{"compound": "CO adsorbed on Al/Ru-terminated RuAl(110)", "method": "r²SCAN+rVV10//rev-vdW-DF2", "remark": "the same calculation in rev-vdW-DF2 missed its lab check on binding energies; the slab's lower magnetic state isn't used", "ΔG_ads (harmonic approximation, 200 °C, 10 Pa) [eV]": -1.28, "ΔG_ads (harmonic approximation, 300 °C, 10 Pa) [eV]": -1.05, "ΔG_ads (harmonic approximation, 400 °C, 10 Pa) [eV]": -0.83}
{"compound": "SiCl3CH3 adsorbed on Mo/Si-terminated tetragonal MoSi2(110)", "method": "detailed balance with unit sticking on rev-vdW-DF2", "remark": "this method missed its lab check on binding energies", "log10 of the thermal desorption rate constant k_des in s⁻¹ at 200 °C": -0.7, "log10 of the thermal desorption rate constant k_des in s⁻¹ at 300 °C": 2.2, "log10 of the thermal desorption rate constant k_des in s⁻¹ at 400 °C": 4.3}
{"compound": "a Si dangling bond (backed by three O) near the interface of SiO2 on Si(110)", "system": "4.3 Å into the amorphous SiO2 from interface 2, total charge 0, reaction: Si-H + HF → Si-F + H2", "method": "HISS", "remark": "one path at one site in one model; not checked against measurements", "reverse reaction barrier [eV]": 2.78}
{"compound": "Ge(110), with one H on each top Ge atom, after adsorbing 0.7 HF per nm²", "system": "removal of one surface atom as GeHF(g), 1.36 nm² cell", "method": "rev-vdW-DF2//r²SCAN+rVV10", "remark": "not checked against measurements; a rebuilt layer, which a real surface needn't reach; an upper bound", "lowest removal energy found among the sites, with any ligands supplied by the surface [eV]": 2.79}
{"compound": "monoclinic hafnia", "system": "scandium dopant on a hafnium site adjacent to a sulfur dopant on an oxygen site (Sc_Hf–S_O), q = 0, S = 1/2, 3-fold coordinated O site with a mean Hf–O distance of 2.08 Å, approximate C1 symmetry", "method": "r²SCAN on HSE06 geometries", "remark": "this charge is never the stable one", "spin population summed over all Hf atoms [electrons]": 0.02, "spin population summed over all O atoms [electrons]": 0.44, "spin population summed over all S atoms [electrons]": 0.52, "spin population summed over all Sc atoms [electrons]": 0.02}
{"compound": "HfCp(NMe2)3 adsorbed on bare hexagonal La2O3(0001)", "system": "0.83 intact molecules per nm²", "method": "ωB97M-V//r²SCAN+rVV10", "remark": "not checked against measurements", "ΔE_ads (negative means binding) [eV]": -2.33}
{"compound": "the 180° domain wall on (010) in polar orthorhombic (Pca21) Hf0.375Zr0.625O2", "system": "with the tetragonal pattern reversed and the polar layers in register, which is locally Pbca, one random arrangement of 168 sites", "method": "r²SCAN on r²SCAN+rVV10 geometries", "remark": "not checked against measurements", "domain wall energy [mJ/m²]": -19}
{"compound": "amorphous In-Zn oxide (In:Zn = 1:3)", "system": "O atom (bonded to 1 In and 3 Zn; 3.46 Å from the defect) at an O vacancy (charge +2; the missing O was bonded to 4 Zn; nearest metals Zn at 1.5 Å, Zn at 1.9 Å, Zn at 2.8 Å, Zn at 2.9 Å and Zn at 3.0 Å)", "method": "HSE06 on r²SCAN geometries", "remark": "such values missed their lab check; a learned potential made the glass; includes a lasting rearrangement of the glass", "¹⁷O quadrupolar coupling constant C_Q [MHz]": -3.82}
{"compound": "ferroelectric Pca2_1 Hf0.5Zr0.5O2(001) film sandwiched between Au(111) electrodes under short-circuit conditions", "system": "single-domain ordered-alloy film of 8 cation layers, abrupt interfaces, fcc-Au coherently strained to the film, cubic fluorite as the polarization reference", "method": "r²SCAN+rVV10", "remark": "this method missed its lab check; an electrode reconstructed; includes any change in the interface's bonding", "n-type Schottky barrier for P away from the electrode relative to P toward it [eV]": -0.13, "effective screening length of the electrodes [Å]": -0.010}
{"compound": "a-In–Ga–Zn–O with cation ratio In:Ga:Zn = 4:1:1", "system": "In atom (neighbours O at 2.05, 2.15, 2.33, 2.40 and 2.52 Å; H at 1.77 Å; nearest metal Zn at 3.18 Å; 1.77 Å from the defect) at an O vacancy holding one H (charge -1; as H on metal; the missing O was bonded to 2 In, 1 Ga and 1 Zn; nearest metals Zn at 2.0 Å, In at 2.2 Å, In at 2.3 Å, Ga at 2.5 Å and Ga at 3.3 Å)", "method": "DFT-r2SCAN", "remark": "not checked against measurements; a learned potential made the glass; it may ionize in a larger cell; metals trap two of the electrons, and in HSE06 such forms are almost never as stable as charge +1; without the cell's charged background, about 0.2 eV higher per unit of positive charge; with the core hole its sign may differ", "initial-state contribution to the In 1s binding energy shift from the average over In atoms in the defect-free film [eV]": -0.08, "change in the atom's initial-state In 1s binding energy on introducing the defect [eV]": -0.21}
{"compound": "reaction SiH3Cl* → SiH3* + Cl* on Si-terminated CoSi2(111) precovered with 2.7 Me-amd per nm²", "system": "1.49 nm² cell, Me-amd: N,N'-dimethylacetamidinate", "method": "harmonic transition-state theory on rev-vdW-DF2", "remark": "this method missed its lab check on clean surfaces' barriers; the layer has a lower arrangement that the search missed; the saddle is mainly another motion than the bond's breaking", "200 °C forward rate constant, log10(k/s⁻¹)": 3.3, "300 °C forward rate constant, log10(k/s⁻¹)": 4.7, "400 °C forward rate constant, log10(k/s⁻¹)": 5.8}
{"compound": "cubic TiN (titanium nitride)", "space_group": "Fm-3m", "system": "Bi impurity, chemical potentials bounded by the elemental phases or spontaneous vacancy formation, competing compounds not considered", "method": "DFT-r2SCAN", "remark": "this method missed its lab check", "equilibrium activation energy for diffusion by the Ti vacancy mechanism, relative to its most stable site (Ti-rich limit) [eV]": 5.32, "equilibrium activation energy Q for diffusion via N vacancies in the Ti-rich limit, measured from its lowest-energy site [eV]": 3.95, "equilibrium activation energy Q for diffusion via Ti vacancies in the N-rich limit, measured from its lowest-energy site [eV]": 3.11, "equilibrium activation energy for diffusion by the N vacancy mechanism, relative to its most stable site (N-rich limit) [eV]": 10.60}
{"compound": "thermal ALD of RuSi on Ru/Si-terminated CsCl-type RuSi(110) from Ru(Me-amd)2(CO)2, then SiH4, then H2", "system": "doses: 10 Pa for 2 s then 100 Pa for 10 s then 100 Pa for 10 s, with 5 s purges, Me-amd: N,N'-dimethylacetamidinate", "method": "a mean-field microkinetic model on rev-vdW-DF2 (worse than guessing on published processes)", "remark": "this model missed its lab check; growth from the precursor alone may be false; the model has no sink for the precursor's carbon, so any that stays limits growth; saturation is unsure, as dense layers rebuild the surface; self-limited growth, off the film's composition, with solid Si3N4 favoured", "net growth per cycle of ruthenium at a deposition temperature of 300 °C [atoms/nm²]": 0.88, "net growth per cycle of silicon at a deposition temperature of 300 °C [atoms/nm²]": 1.3}
{"compound": "wurtzite Zn0.67Mg0.33O(0001) sandwiched between short-circuited Re(0001) electrodes", "system": "8 cation planes thick, ordered alloy with zigzag chains of the rarer cation, hcp Re strained to fit the film, single domain, at the interface that the polarization points away from", "method": "r²SCAN+rVV10", "remark": "not checked against measurements; an interface reacted", "areal number density of film O to electrode Re contacts [per nm²]": 25.7, "length of the shortest contact between oxygen in the film and rhenium in the electrode [Å]": 2.07, "average O(film)–Re(electrode) contact distance [Å]": 2.13, "areal number density of film Zn to electrode Re contacts [per nm²]": 18.4, "length of the shortest contact between zinc in the film and rhenium in the electrode [Å]": 2.77, "average Zn(film)–Re(electrode) contact distance [Å]": 2.98}
{"compound": "gaseous Zr(OtBu)2", "system": "name: bis(tert-butoxo)zirconium", "method": "G0W0@ωB97X-D3(BJ)//ωB97X-D3(BJ)", "remark": "not checked against measurements; spin-contaminated", "EB of occupied level 1 (numbered from the HOMO, degenerate levels grouped) [eV]": 5.8, "EB of occupied level 2 (numbered from the HOMO, degenerate levels grouped) [eV]": 10.4, "EB of occupied level 3 (numbered from the HOMO, degenerate levels grouped) [eV]": 10.6, "EB of occupied level 4 (numbered from the HOMO, degenerate levels grouped) [eV]": 12.6, "EB of occupied level 5 (numbered from the HOMO, degenerate levels grouped) [eV]": 13.1, "EB of occupied level 6 (numbered from the HOMO, degenerate levels grouped) [eV]": 13.2}
{"compound": "reaction Rh(MeCp)(chd)* → Rh(MeCp)* + chd* on Rh(111) precovered with 7.6 CO per nm²", "system": "1.57 nm² cell, chd: 1,3-cyclohexadiene", "method": "harmonic transition-state theory on optB88-vdW//rev-vdW-DF2", "remark": "the same calculation in rev-vdW-DF2 missed its lab check on clean surfaces' barriers; the barrier may be too high, as the path starts above the reactants' lowest state; any barrier to entering the layer is left out; may be too fast, as any rise to the separated fragments isn't counted", "log10 of the unblocked reaction probability per gas-surface encounter at 300 °C (no blocking by the layer)": 0.0}
{"compound": "SiO2(101)-supported Ru_4 (α-cristobalite phase, 2.4 –OSiMe3 and 2.4 –OH per nm² of surface)", "system": "unreacted with the surface", "method": "DFT-PBEsol", "remark": "the same calculation in r2SCAN+rVV10 missed its lab check; may include a change of the surface itself; an atom lies within the surface; the flat form isn't level", "energy change on going from the flat-lying to the heaped or upright form [eV]": 0.05}
{"compound": "gaseous W(CO)4(thf)⁺", "system": "doublet, cation of: tetracarbonyl(tetrahydrofuran)tungsten", "method": "ωB97X-D3(BJ)", "min. W-C distance (centre to ligand) [Å]": 2.016, "max. central atom-ligand distance d(W-C) [Å]": 2.070, "centre-to-ligand W–O distance [Å]": 2.117, "smallest C–W–C valence angle [degrees]": 87, "widest angle at tungsten between two W–C bonds [degrees]": 178, "narrowest C–W–O angle [degrees]": 91}
{"compound": "amorphous InGaZnO4 of low density (5.24 g/cm³)", "system": "O atom (bonded to 2 In and 2 Zn; 2.85 Å from the defect) at interstitial H (charge +1; as a hydroxyl; nearest metals Ga at 2.4 Å, In at 2.6 Å, Zn at 2.7 Å, Ga at 2.9 Å and Zn at 3.4 Å)", "method": "HSE06 on r²SCAN geometries", "remark": "such values missed their lab check; a learned potential made the glass", "¹⁷O quadrupolar coupling constant C_Q [MHz]": -1.99}
{"compound": "luzonite-type AlAs4Ga3", "system": "antimony dopant on an aluminum site (Sb_Al), ordered alloy", "method": "DFT-r2SCAN", "unpaired-spin count for q = +2": 0.0, "unpaired-spin count for q = +1": 1, "unpaired-spin count for q = 0": 0.0, "on-site magnetic moment of Sb in the +1 charge state, integrated over the PAW sphere [μB]": 0.08}
{"compound": "gaseous Ti(OMe)4(AsH3)", "system": "name: (arsine)tetramethoxotitanium", "method": "binary-encounter-Bethe (BEB) theory on Hartree-Fock orbitals with an ωB97M-V threshold", "remark": "not checked against measurements", "total EI cross section (70 eV) [Å²]": 24.6, "total EI cross section (100 eV) [Å²]": 24.4, "total EI cross section (200 eV) [Å²]": 20.0, "total EI cross section (500 eV) [Å²]": 12.0, "total EI cross section (1000 eV) [Å²]": 7.35}
{"compound": "hexagonal Re (rhenium)", "space_group": "P63/mmc", "system": "vacancy-mediated migration of chromium, replacing rhenium, with a rhenium-site vacancy as its partner", "method": "optB86b-vdW on r²SCAN geometries", "remark": "not checked against measurements", "migration barrier in all three dimensions [eV]": 1.47, "highest saddle-point energy for solute jumps, relative to the most stable solute–vacancy pair [eV]": 1.14, "binding energy of the solute–vacancy pair (positive values mean binding) [eV]": 0.08}
{"compound": "single Na adatom on one-layer WS2", "method": "r²SCAN+rVV10", "shortest interatomic distance to S at the top of the lowest hopping barrier [Å]": 2.74, "saddle-point height over the outermost atom of the clean surface, lowest-energy hopping path [Å]": 2.24, "Bader partial charge at the lowest-barrier hop's transition state [e]": 0.79, "size of the adatom's Hirshfeld spin moment at the activated state of the easiest hop [μB]": 0.16}
{"compound": "the gas-phase protolysis GeCl3OH + H2O → GeCl2(OH)2 + HCl", "method": "r²SCAN-D4//ωB97X-D3(BJ)", "molar reaction enthalpy ΔrH at T = 298 K [kJ mol⁻¹]": 21.5}